Calculated properties

Compound  Symmetry  System  Method  Remark  Result
polar Pca2_1 HfO₂(001) slab between the Ta faces of two TaN(111) electrodes shorted together  -  NaCl-type TaN strained onto a film of 8 cation planes, sharp-interface monodomain model, polarization relative to the cubic CaF₂-type structure  RPBE on r²SCAN+rVV10 geometries  the same calculation in r2SCAN+rVV10 missed its lab check; an electrode reconstructed; includes any change in the interface's bonding  change in the electron barrier on polarization switching (pointing away from the electrode minus toward it) -0.81 eV
amorphous In-Zn oxide (In:Zn = 2:1)  -  O atom (bonded to 4 Zn; 2.91 Å from the defect) at interstitial H (charge -1; as H on metal; nearest metals In at 1.8 Å, Zn at 2.2 Å, Zn at 2.5 Å, In at 2.7 Å and In at 3.0 Å)  r²SCAN  not checked against measurements; a learned potential made the glass; usually not the lowest form at this charge; includes a lasting rearrangement of the glass; without the cell's charged background, about 0.2 eV higher per unit of positive charge; with the core hole its sign may differ  initial-state O 1s binding-energy shift (relative to its element's mean in the defect-free film) 0.00 eV; initial-state O 1s binding-energy shift (relative to the same atom without the defect) 0.05 eV
(100) face of germanium in the 2×1 reconstruction, with each dimer passivated by one OH and one H and OH confined to one side of the row  -  etch step (*Ge)2(*GeH)Ge(OH) + HBr(g) → (*Ge)2GeBr(OH) + *GeH2 (HBr breaking the Ge-Ge dimer bond), at the Ge coordinated before reaction to one O (1.80 Å) and three Ge (2.44, 2.45, 2.51 Å), the 2.51 Å bond breaking, 1.28 nm² cell  RPBE//r²SCAN+rVV10  not checked against measurements  reaction energy (from the separated reactants to the product) -0.18 eV
F-covered amorphous SiO₂ (4.1 F atoms/nm²)  -  ligand transfer F* + SiCl3(CH3) → Cl* + SiFCl2(CH3), which hands Cl to a top Si atom (originally bonded to 3 O and 1 F), 1.45 nm² supercell  r²SCAN+rVV10  this method missed its lab check on barriers; one patch of a glass that a learned potential made; the surface is metastable, as it has a lower form  activation barrier (from the adsorbed state) 1.95 eV; transition-state energy (relative to the separated reactants) 1.45 eV; reverse barrier (from the adsorbed products) 1.65 eV; overall barrier (largest rise from any state to a later one, desorption included) 1.95 eV
aluminum nitride (AlN)  P6₃mc  Mg_i at the mixed-type threading dislocation (b = a+c), 1/3⟨11-23⟩(11̄00) slip system, dislocation line along [0001], lowest-energy core configuration found, 1 defect per 10.0 Å of dislocation length  HSE06 on r²SCAN geometries  not checked against measurements  transition level above the bulk valence band (0/-1, in the bulk) 5.36 eV; transition level above the bulk valence band (-1/-2, in the bulk) 5.46 eV
zirconium boride (ZrB₂)  P6/mmm  Ag interstitial (Agᵢ)  r²SCAN  not checked against measurements; may not be converged with the cell's size; it pushes an atom of B off its site  solution energy (against bulk Ag) 9.64 eV
amorphous multicomponent oxide with In, Ga and Zn cations in a mole ratio of 1:4:1  -  Zn atom (bonded to 4 O; 3.74 Å from the defect) at an O vacancy with one H 3.1 Å away (charge -1; as H on metal; the missing O was bonded to 3 Ga; the metals nearest to the vacant site are Ga at 1.6 Å, Ga at 2.3 Å, Ga at 2.6 Å, Ga at 3.0 Å and Zn at 3.2 Å)  r²SCAN  such values missed their lab check; a learned potential made the glass; it may ionize in a larger cell; metals trap two of the electrons, and in HSE06 such forms are almost never as stable as charge +1; includes a lasting rearrangement of the glass  quadrupole coupling C_Q of ⁶⁷Zn -29.2 MHz; field-gradient asymmetry η 0.43
bare rutile SnO2(110)  -  reaction Hf(NMe2)4 → Hf(NMe2)3* + NMe2* (dissociative adsorption), 1.29 nm² cell  r²SCAN+rVV10  this method missed its lab check on barriers; a higher saddle may lie on the way; an electron probably moves on adsorption; charge probably enters the slab's conduction band, so it's sensitive to the k-mesh and method; its electronic state is in doubt; sensitive to the slab's thickness; the saddle covers only a later part of the step; the surface has already gained unpaired spins  activation barrier (from the adsorbed state) 1.02 eV
isolated W adatom on 2 ML of pseudomorphic Nb on Ta(110)  -  -  transition-state theory on r²SCAN+rVV10  not checked against measurements; the added element's arrangement is assumed  rate per path of hopping in the easiest direction (25 °C) 3200 s⁻¹; rate per path of hopping in the easiest direction (100 °C) 180000 s⁻¹; rate per path of hopping in the easiest direction (250 °C) 1.7e+07 s⁻¹; rate per path of hopping in the easiest direction (400 °C) 2.2e+08 s⁻¹
elementary step Ru(C₆H₆)(chd)(ads) → Ru(cyclo[CCHCHCHCHCH])(chd)(ads) + H(ads) on CO-precovered Ru(0001) (7.5 CO per nm²)  -  1.59 nm² cell, chd: 1,3-cyclohexadiene  rev-vdW-DF2  this method missed its lab check on clean surfaces' barriers  activation barrier from the adsorbed reactant 1.06 eV
α-TeO₂  -  Mn-on-Te substitution (Mn(Te)), atoms exchanged with reservoirs of the pure elements  rev-vdW-DF2 with HSE06 band edges  not checked against measurements  formation energy with Fermi level in mid gap -1.04 eV; most stable charge with Fermi level in mid gap -1 e
tungsten nitride (WN)  Pm3̄m  Ga-on-N substitution (Ga(N))  r²SCAN  -  Bader charge of Ga 0.98 e; magnetic moment of Ga 0 μB; relaxation volume 7.9 Å³; shortest Ga-N distance 2.07 Å
heavily lutetium-doped β-Ga₂O₃ (C2/m) with dopants occupying 4.17% of the gallium sites (1.6×10²¹ atoms/cm³)  -  periodic neutral impurity centers of C1h symmetry, 6 O in the first coordination shell, pristine r2SCAN lattice vectors, non-SOC calculation  HSE06 on r²SCAN geometries  not checked against measurements  number of free carriers per dopant in the host's bands 0.00; calculated band gap of the undoped host 4.149 eV; calculated gap between the doped cell's filled and empty bands (at the sampled k-points) 4.298 eV
a shorted capacitor of wurtzite Al0.75Y0.25N (0001) between Zr-ended ZrN(111) electrodes  -  8 cation planes thick, ordered alloy with zigzag chains of the rarer cation, rock-salt ZrN strained to fit the film, abrupt single-domain model  LDA on r²SCAN+rVV10 geometries  the same calculation in HSE06 missed its lab check; carriers spilled into the film in r2SCAN+rVV10, so barriers and fields reflect a pinned band edge, not the interface  electron barrier (interface that the polarization points away from) -0.51 eV; electron barrier (interface that the polarization points toward) 1.04 eV; hole barrier (interface that the polarization points away from) 3.28 eV; hole barrier (interface that the polarization points toward) 1.73 eV
amorphous In-Zn oxide (In:Zn = 1:3)  -  Zn atom (bonded to 4 O; 3.55 Å from the defect) at an O vacancy holding one H (charge +1; as H on metal; the missing O was bonded to 2 In and 2 Zn; nearest metals Zn at 1.9 Å, Zn at 2.2 Å, In at 2.4 Å, In at 2.4 Å and Zn at 3.1 Å)  r²SCAN  such values missed their lab check; a learned potential made the glass  quadrupole coupling C_Q of ⁶⁷Zn 12.1 MHz; field-gradient asymmetry η 0.77
amorphous multicomponent oxide with In, Ga and Zn cations in a mole ratio of 2:3:1  -  In atom (bonded to 4 O; to 5 O without the defect; 3.75 Å from the defect) at an O vacancy (charge +2; the missing O was bonded to 1 In and 2 Ga; nearest metals In at 1.9 Å, Ga at 2.5 Å, Ga at 2.6 Å, Ga at 3.0 Å and Ga at 3.3 Å)  LAK on r²SCAN geometries  such values missed their lab check, which had only other elements; a learned potential made the glass  quadrupole coupling C_Q of ¹¹⁵In -249 MHz
Si(100)-(2×1) slab with one OH at the same end of every dimer in a row and one H at the opposite end  -  Cl atom (in Cl3Ge; bonded to Ge; accepting an H bond from O; one of 3 alike) of reacted GeCl4 (split into Cl3Ge (on Si) and Cl (on Si)), adsorbed at an areal density of 0.85/nm²  PBEsol ΔSCF on r²SCAN+rVV10 geometries  its lab check passed, but had no case like this; the surface is metastable, as it has a lower form; includes a rearrangement of the slab; other products may be lower  core-level Cl 2p3/2 binding energy (from the vacuum level of the adsorbate-free surface, calibrated to one measured line) 203.72 eV
Mo(110)-(2×1)-O with O in threefold hollows at half-monolayer coverage  -  band of the up-and-down vibration of H bonded to three Mo (mixed with the in-plane vibration of H bonded to three Mo; one mode per cell) at the reacting site after the step H2O → OH* + H* (H2O dissociates at a bond to H), 1.1 nm² surface cell  GGA-PBEsol  such values missed their lab check in r2SCAN+rVV10; the product may have lower forms  harmonic wavenumber 1366 cm-1
In-Zn-O in the amorphous phase (In:Zn at. ratio 1:2)  -  O atom (neighbours Zn at 1.91 Å (which has 3 O), Zn at 2.00 Å (5 O), Zn at 2.04 Å (4 O), Zn at 2.20 Å (5 O); 2.49 Å from the defect) at an O vacancy holding one H (charge +1; as H on metal; the missing O was bonded to 4 Zn; nearest metals Zn at 1.8 Å, Zn at 1.8 Å, Zn at 2.0 Å, Zn at 2.4 Å and Zn at 3.1 Å)  LAK on r²SCAN geometries  such values missed their lab check; a learned potential made the glass  quadrupole coupling C_Q of ¹⁷O 2.65 MHz; field-gradient asymmetry η 0.33
wurtzite GaN  P6₃mc  defect pair of an In-on-Ga substitution and a Li-on-Ga substitution (In(Ga)–Li(Ga)), charge 0, spin 1, about C1 symmetry, nucleus: N with 3 Ga at 1.94 to 1.96 Å and 1 Li at 2.26 Å, with the most spin  PBEsol on HSE06 geometries  -  isotropic ¹⁴N hyperfine coupling a 6.47 MHz; axial ¹⁴N hyperfine coupling b (A∥ = a + 2b) 10.2 MHz; quadrupole coupling eQVzz/h of ¹⁴N 1.39 MHz; net spin on the atom (in its Voronoi cell) 0.457 electrons
otherwise clean InP(110) surface  -  reaction SiH3* → SiH2* + H* (decomposition of an adsorbed fragment; the group's H moves to a surface P atom that is three or more bonds from its site, and its Si atom bonds to a surface In atom that is two bonds from its site) at two bonded surface atoms (In-SiH3 and P-H), 1.47 nm² supercell  ωB97M-V//r²SCAN+rVV10  r2SCAN+rVV10 missed its lab check on barriers  activation barrier 1.97 eV; reverse barrier 1.21 eV
amorphous multicomponent oxide with In, Ga and Zn cations in a mole ratio of 3:2:1  -  O atom (bonded to 3 In and 1 Ga; 2.88 Å from the defect) at an O vacancy holding one H (charge +1; as H on metal; the missing O was bonded to 1 In, 1 Ga and 1 Zn; nearest metals Ga at 1.8 Å, In at 2.1 Å, Zn at 2.3 Å, Ga at 3.1 Å and In at 3.7 Å)  LAK on r²SCAN geometries  such values missed their lab check; a learned potential made the glass; the sign means little, as η is near 1  quadrupole coupling C_Q of ¹⁷O -1.52 MHz
In-Ga-O in the amorphous phase (In:Ga at. ratio 1:2)  -  O atom (bonded to 2 In and 1 Ga; 2.82 Å from the defect) at an O vacancy (charge 0; the missing O was bonded to 1 In and 2 Ga; nearest metals In at 1.7 Å, Ga at 1.8 Å, Ga at 2.8 Å, Ga at 3.1 Å and In at 3.3 Å)  r²SCAN  such values missed their lab check; a learned potential made the glass; includes a lasting rearrangement of the glass  quadrupole coupling C_Q of ¹⁷O 6.31 MHz; field-gradient asymmetry η 0.42
4H-SiC  -  Ir-on-Si substitution (Ir(Si)), 4H polytype, charge 0, spin 1/2, on the hexagonal site of Si, about Cs symmetry, nucleus: C with 4 Si at 1.87 to 1.88 Å, 4.79 Å from the atom with the most spin  r²SCAN on HSE06 geometries  in a test radical the isotropic part was over 25% off the all-electron value  isotropic ¹³C hyperfine coupling a 11.7 MHz; axial ¹³C hyperfine coupling b (A∥ = a + 2b) 1.30 MHz
adsorbed SiH₂I₂ on the Si-terminated (101̄2) surface of TaSi₂ at a preadsorbed Si coverage of 11.8 atoms nm⁻²  -  supercell area of 1.53 nm²  optB88-vdW//rev-vdW-DF2  the same calculation in rev-vdW-DF2 missed its lab check on clean surfaces  adsorption energy (negative if bound) -0.82 eV
CuInP₂S₆-type CuInP₂Se₆ monolayer  -  Pup state at a biaxial strain of +2%, relaxed from a polar geometry  HSE06 on r²SCAN+rVV10 geometries  not checked against measurements  out-of-plane 2D polarization (positive upward) 3.33 pC/m; electrostatic potential step (vacuum above minus below) 0.376 V
Nb adatom on free-standing O-doped 1H-WSe₂ monolayer (one upper-face Se replaced by O)  -  -  rev-vdW-DF2 on r²SCAN+rVV10 geometries  not checked against measurements; a trap on the path costs more to leave; from below, a trap on the path costs more to leave; the highest hop lies on one face, not in the crossing; assumes that the spin changes freely  barrier to pass through the sheet from where it lands (from above) 0.78 eV; barrier to pass through the sheet from where it lands (from below) 0.18 eV
initially bare (110)-oriented rutile GeO₂ after replacement of 3.7 × 10¹⁴ O atoms/cm² with 2 F per atom removed  -  removal of one surface atom as GeF4(g), 1.07 nm² supercell  RPBE//r²SCAN+rVV10  not checked against measurements; an upper bound; sensitive to the slab's thickness  removal energy (at the easiest site found, with any ligands taken from the surface) 0.87 eV
reaction ScCp2Cl* → ScCp2* + Cl* on Al/Sc-terminated Al3Sc(111) precovered with 6.9 Cl per nm²  -  supercell area of 2.03 nm²  harmonic transition-state theory on optB88-vdW//rev-vdW-DF2  the same calculation in rev-vdW-DF2 missed its lab check on clean surfaces' barriers; an adsorbed state may be short-lived; the barrier may be too high, as the path starts above the reactants' lowest state; may be too fast, as any rise to the separated fragments isn't counted  log10 of the forward rate constant in s⁻¹ (200 °C) 1.7; log10 of the forward rate constant in s⁻¹ (300 °C) 3.4; log10 of the forward rate constant in s⁻¹ (400 °C) 4.6
amorphous InGaZnO4 of low density (4.75 g/cm³)  -  O atom (of those within 4 Å) whose 1s level changes most at an O vacancy holding one H (charge +1)  r²SCAN ΔSCF  not checked against measurements; a learned potential made the glass; without the cell's charged background, about 0.2 eV higher per unit of positive charge; some sites include a lasting rearrangement of the glass  core-level O 1s binding-energy shift (relative to its element's mean in the defect-free film, mean over 24 sites) 0.27 eV; core-level O 1s binding-energy shift (relative to its element's mean in the defect-free film, lowest of 24 sites) -0.29 eV; core-level O 1s binding-energy shift (relative to its element's mean in the defect-free film, highest of 24 sites) 0.83 eV
bare W(110)  -  C atom (bonded to 3 H and Al, and to W of the surface) of intact adsorbed AlMe2(OiPr), coverage 0.88 per nm²  r²SCAN+rVV10  at best metastable, as a reacted form is lower  shortest bond length C-H 1.09 Å; longest bond length C-H 1.11 Å; bond length C-Al 2.04 Å; bond length C-W (to the surface) 2.50 Å; height above the adsorbate-free surface's top heavy atom 2.6 Å
amorphous In-Ga-Zn oxide (In:Ga:Zn = 10:1:1)  -  Ga atom (bonded to 4 O; 2.72 Å from the defect) at interstitial H (charge -1; as a hydroxyl; nearest metals Ga at 2.7 Å, Zn at 2.7 Å, In at 2.8 Å, In at 3.0 Å and In at 3.2 Å)  r²SCAN  not checked against measurements; a learned potential made the glass; it may ionize in a larger cell; metals trap two of the electrons, and in HSE06 such forms are almost never as stable as charge +1; includes a lasting rearrangement of the glass; without the cell's charged background, about 0.2 eV higher per unit of positive charge; with the core hole its sign may differ  initial-state Ga 1s binding-energy shift (relative to its element's mean in the defect-free film) -0.38 eV; initial-state Ga 1s binding-energy shift (relative to the same atom without the defect) -0.26 eV